Calculations on Pt replacing Pd (PtPd) in Pd2Sc3Zn7 in C2/m, no. 12 (site fraction 1/6) with DFT-PBEsol yield an average DOS within approximately ±0.4 eV of the Fermi level of 0.758 states/eV per atom.